First-principles data

When KSrAs (space group Pnma) is calculated with hybrid DFT (HSE06), the computed E$_g$^dir is 1.96 eV and the computed band-gap energy (incl. SOC) is 1.95 eV.

When KBa$_2$P$_5$O$_{15}$ (space group Pc) is calculated with DFT (r2SCAN), the Bader volume averaged over K sites is 21.2 Å3, the Bader volume averaged over Ba sites is 24.7 Å3, the Bader volume averaged over P sites is 2.9 Å3 and the Bader volume averaged over O sites is 17.0 Å3.